When an F atom (bonded to Ga; accepting an H bond from O; one of 3 alike) of intact adsorbed GaF3 on hydroxylated α-Al2O3(0001), with 15.3 bridging OH per nm² (coverage 0.73 per nm²) is calculated with HSE06 ΔSCF on r2SCAN+rVV10 geometries (remark: its lab check passed, but had no case like this), the F 1s XPS binding energy referred to the vacuum level of the surface before adsorption and calibrated to a single measured peak is 689.58 eV.